Computed values

r²SCAN+D3(BJ)-ATM predicts that the (101̄0) GaMgSc surface in P6̄2m (18.1 Å film) has a work function φ of 3.54 eV.
GGA-PBEsol predicts that the (101) SnZr₂ surface in I4/mmm (13.8 Å film) has a calculated VBM–CBM gap of 0.00 eV.
GAM predicts that IrNi₁₆RhTa₄ in P1̄ (remark: doubtful: it includes the strain energy of another functional's geometry) has a formation energy from the elements of -0.18 eV per atom.
GGA-PBEsol gives LiCaSn in P-6m2 a formation energy from the elements of -0.61 eV per atom.
SevenNet-0+D3(BJ) (machine-learned potential) gives ordered In₀.₅Ga₀.₅S₀.₂₅Se₀.₇₅ in P3m1 an incompressibility of 33 GPa.
HSE predicts that Al₈Cu₂Eu₄NiPt in Cm has a calculated VBM–CBM gap of 0.00 eV.
r²SCAN predicts that the (001) surface of Ba5As2 in C2/c (12.9 Å film) has a calculated VBM–CBM gap of 0.00 eV.
PET-MAD-S 1.6 (machine-learned potential) predicts that neutral V_Ga (next to 5 Au) in Au₃Ga₂Y in P1̄ (24-atom cell, from the pure elements) has a formation energy of 1.14 eV.
rMS-RPBEl predicts that GeZr₂ in I4/mcm (remark: doubtful: it includes the strain energy of another functional's geometry) has a formation energy from the elements of -0.81 eV per atom.
r²SCAN predicts that a slab model of the (100) surface of ordered Hg₀.₅Zn₀.₅Se (about 11 Å thick ({10-10} on the underlying hexagonal axes), with Te for the outermost Se) has an ionization potential (IP) of 5.03 eV.
r²SCAN+D3(BJ)-ATM predicts that CaY2ZrAs4 in P2/m has a density of states within about 0.4 eV of the Fermi energy of 0.138 states/eV per atom.
r²SCAN predicts that neutral Cᵢ in calcium carbonate in P1̄ (30-atom cell) has a largest host-atom relaxation distance of 0.699 Å.
DFT-LDA predicts that Si_As (next to 3 Al and 1 B) in AlAs₃B₂ in P3m1 (1 in 27) (remark: doubtful) has a total spin magnetic moment of the cell of 0.004 μB and a highest spin moment of any atom of 0.000 μB.
OFR2 gives neutral V_N (site 3 of 7) in Al₂InN₇Sc₄ in Cm (42-atom cell, from the pure elements) (remark: doubtful: it includes the strain energy of another functional's geometry) a formation energy of 4.26 eV.
GGA-PBEsol gives neutral V_I (2-fold site) in I₆In₂RbY in R3 (30-atom cell) a total spin magnetic moment of the cell of 1 μB and a highest spin moment of any atom of 0.148 μB.
r²SCAN predicts that As_Si in Co₉Si₂Y in I4₁/amd (1 in 4) has a density of states within about 0.4 eV of the Fermi energy of 0.891 states/eV per atom, a degree of spin polarisation around EF of -52.72 %, a total spin magnetic moment of the cell of 26.22 μB and a highest spin moment of any atom of 1.677 μB.
DFT-LDA predicts that neutral V_Hf in CHf₂N₃Zr₂ in R3̄m (32-atom cell) has a density of states within about 0.4 eV of the Fermi energy of 0.235 states/eV per atom.
HSE gives Al_Zn (site 4 of 5) in PtSr₂Zn₇ in C222 (1 in 21) (remark: doubtful) an energy of substitution of -0.05 eV.
PET-MAD-S 1.6+D3(BJ) (machine-learned potential) predicts that neutral V_N (site 3 of 3) in B₃N₂P in C222 (24-atom cell, from the pure elements) has a formation energy of 4.30 eV.
HSE predicts that As_N in C₆Cd₂N₆Ru in P3̄1m (16.7% As) has a calculated largest Eg near the Fermi energy of 3.647 eV and a calculated energy of the lowest unoccupied state relative to the highest occupied state of 3.647 eV.
r²SCAN gives neutral Oᵢ in MnZn₄Zr in F4̄3m (24-atom cell) a density of states within about 0.4 eV of the Fermi energy of 0.473 states/eV per atom, a degree of spin polarisation around EF of -22.74 %, a total spin magnetic moment of the cell of 7.601 μB and a highest spin moment of any atom of 3.632 μB.
SOGGA gives In_Au in AuBaGe in P2₁3 (1 in 8) (remark: doubtful: it includes the strain energy of another functional's geometry) an energy of substitution of 0.83 eV.
GGA-PBEsol gives Cu_Mg in HfMgZn₂ in Fm3̄m (1 in 8) an energy of substitution of 0.31 eV.
MACE-MPA-0 (machine-learned potential) predicts that Se₃Ta₂ in P2₁/m has a mean atomic volume of 20.6 Å3/atom.
When undoped As2Te3 (C2/m) is measured, the band gap is 1.0 eV (298 K). r²SCAN+D3(BJ) predicts that Zr_Te (6-fold site) in rhombohedral diarsenic tritelluride (1 in 21) (remark: doubtful: the k-points may have missed a band edge, or a crossing of bands) has a calculated largest Eg near the Fermi energy of 0.265 eV and a calculated energy of the lowest unoccupied state relative to the highest occupied state of 0.265 eV.
HSE predicts that neutral Cs_Sr in cesium strontium trifluoride in P4/mbm (40-atom cell) has a calculated largest Eg near the Fermi energy of 6.999 eV, a calculated energy of the lowest unoccupied state relative to the highest occupied state of 0.643 eV, a total spin magnetic moment of the cell of 1 μB and a highest spin moment of any atom of 0.210 μB.
r²SCAN+rVV10 gives Zr_Ti in Co₇Ge₆Ti₄ in Im3̄m (1 in 8) an energy of substitution of -0.34 eV.
HSE predicts that the (001) In₂S₂Se surface in C2/c (14.9 Å film) has a γ_surf of 0.10 J/m^2.
GGA-PBEsol gives the (100) Al₂AuBaGe surface in I4mm (8.9 Å film) a calculated VBM–CBM gap of 0.00 eV.
r²SCAN+rVV10 predicts that substitutional vanadium on the titanium site in GaPt₂SbTi₂ in I4̄2d (1 in 8) has a total spin magnetic moment of the cell of 1 μB and a highest spin moment of any atom of 1.540 μB.
r²SCAN predicts that ZrCo4Au in F-43m has a lattice constant a of 6.859 Å.
SevenNet-0 (machine-learned potential) gives Ca₂Ir₂La₃ in C2/m a formation energy from the elements of -0.51 eV per atom.